According to RPBE on r2SCAN+rVV10 geometries, the W/o-Hf0.5Zr0.5O2/W stack in short circuit ((001)-oriented Pca2_1 film, (110)-oriented metal) (8 cation monolayers, ordered alloy, bcc W epitaxially strained to the film, abrupt interfaces, single domain, cubic fluorite reference for P, F added at the top interface (added atoms per outermost cation = 1/2)) (remark: not checked against measurements; such voltages were far off in lab checks, mostly with the wrong sign) has a built-in potential at zero displacement field (top minus bottom electron barrier) of -0.04 V.

According to TASK on r2SCAN+rVV10 geometries, a short-circuited Mo(110)/wurtzite Al0.67Sc0.33N(0001)/Mo(110) capacitor (8 cation planes thick, ordered alloy with zigzag chains of the rarer cation, bcc Mo strained to fit the film, single domain, with 1/3 O added for each outermost cation at its top interface) (remark: not checked against measurements; an interface reacted; such voltages were far off in lab checks, mostly with the wrong sign) has a built-in potential at zero displacement field (top minus bottom electron barrier) of 0.16 V.

According to RPBE on r2SCAN+rVV10 geometries, a short-circuited RuAl(110)/Hf0.5Zr0.5O2(001)/RuAl(110) capacitor with a ferroelectric Pca2_1 film (8 cation planes thick, ordered alloy, CsCl-type RuAl strained to fit the film, abrupt single-domain model, polarization counted from cubic fluorite, with 1 O added for each outermost cation at its top interface) (remark: not checked against measurements; an electrode reconstructed; such voltages were far off in lab checks, mostly with the wrong sign) has a built-in potential at zero displacement field (top minus bottom electron barrier) of -0.07 V.

According to RPBE on r2SCAN+rVV10 geometries, a shorted capacitor of wurtzite Al0.67Sc0.33N (0001) between Ti-ended TiN(111) electrodes (8 cation planes thick, ordered alloy with zigzag chains of the rarer cation, rock-salt TiN strained to fit the film, single domain, with In in place of all the outermost cations at its top interface) (remark: not checked against measurements; the electrode is strained by up to 5.6%; an interface reacted; such voltages were far off in lab checks, mostly with the wrong sign) has a built-in potential at zero displacement field (top minus bottom electron barrier) of 0.39 V.

According to PBEsol on r2SCAN+rVV10 geometries, the Rh(111)/Pca2_1-Hf0.5Zr0.5O2(111)/Rh(111) junction in short circuit (6 cation planes thick, ordered alloy, fcc Rh strained to fit the film, abrupt single-domain model, polarization counted from cubic fluorite, with 1/2 O removed for each outermost cation at its top interface) (remark: not checked against measurements; such voltages were far off in lab checks, mostly with the wrong sign) has a built-in potential at zero displacement field (top minus bottom electron barrier) of -0.21 V.

At the LDA on r2SCAN+rVV10 geometries level, the Ru/o-ZrO2/Ru stack in short circuit ((111)-oriented Pca2_1 film, (0001)-oriented metal) (6 cation planes thick, hcp Ru strained to fit the film, abrupt single-domain model, polarization counted from cubic fluorite, with 1 O removed for each outermost cation at its top interface) (remark: not checked against measurements; such voltages were far off in lab checks, mostly with the wrong sign) shows a built-in potential at zero displacement field (top minus bottom electron barrier) of -0.30 V.

At the RPBE on r2SCAN+rVV10 geometries level, the Mo/o-ZrO2/Mo stack in short circuit ((001)-oriented Pca2_1 film, (110)-oriented metal) (8 cation planes thick, bcc Mo strained to fit the film, abrupt single-domain model, polarization counted from cubic fluorite, with 1 O added for each outermost cation at its top interface) (remark: not checked against measurements; such voltages were far off in lab checks, mostly with the wrong sign) shows a built-in potential at zero displacement field (top minus bottom electron barrier) of 0.14 V.

At the r2SCAN+rVV10 level, the short-circuited RuO2(100)/Pca2_1-Hf0.5Zr0.5O2(001)/RuO2(100) heterostructure with each electrode terminated by its O plane (8 cation planes thick, ordered alloy, rutile RuO2 strained to fit the film, abrupt single-domain model, polarization counted from cubic fluorite, with 1 O added for each outermost cation at its top interface) (remark: not checked against measurements; carriers spilled into the film in r2SCAN+rVV10, so barriers and fields reflect a pinned band edge, not the interface; sensitive to spin; such voltages were far off in lab checks, mostly with the wrong sign) shows a built-in potential at zero displacement field (top minus bottom electron barrier) of 1.75 V.

At the r2SCAN+rVV10 level, the short-circuited TaN(111)/Pca2_1-Hf0.5Zr0.5O2(001)/TaN(111) heterostructure with each electrode terminated by its Ta plane (8 cation planes thick, ordered alloy, rock-salt TaN strained to fit the film, abrupt single-domain model, polarization counted from cubic fluorite, with 1/2 H added for each outermost cation at its top interface) (remark: not checked against measurements; an electrode reconstructed; such voltages were far off in lab checks, mostly with the wrong sign) shows a built-in potential at zero displacement field (top minus bottom electron barrier) of -0.46 V.

At the PBEsol on r2SCAN+rVV10 geometries level, the Ru/o-Hf0.5Zr0.5O2/Ru stack in short circuit ((111)-oriented Pca2_1 film, (0001)-oriented metal) (6 cation planes thick, ordered alloy, hcp Ru strained to fit the film, abrupt single-domain model, polarization counted from cubic fluorite, with Sn in place of all the outermost cations at its top interface) (remark: not checked against measurements; such voltages were far off in lab checks, mostly with the wrong sign) shows a built-in potential at zero displacement field (top minus bottom electron barrier) of 0.34 V.

According to RPBE on r2SCAN+rVV10 geometries, the W/o-ZrO2/W stack in short circuit ((001)-oriented Pca2_1 film, (110)-oriented metal) (8 cation planes thick, bcc W strained to fit the film, abrupt single-domain model, polarization counted from cubic fluorite, with 1/2 O removed and 1/2 N added for each outermost cation at its top interface) (remark: not checked against measurements; such voltages were far off in lab checks, mostly with the wrong sign) has a built-in potential at zero displacement field (top minus bottom electron barrier) of -0.28 V.

At the PBEsol on r2SCAN+rVV10 geometries level, the short-circuited TiN(111)/Pca2_1-Hf0.5Zr0.5O2(001)/TiN(111) heterostructure with each electrode terminated by its Ti plane (8 cation planes thick, ordered alloy, rock-salt TiN strained to fit the film, abrupt single-domain model, polarization counted from cubic fluorite, with Zr in place of all the outermost cations at its top interface) (remark: not checked against measurements; electrons in the film probably pin an interface's barrier; such voltages were far off in lab checks, mostly with the wrong sign) shows a built-in potential at zero displacement field (top minus bottom electron barrier) of 0.08 V.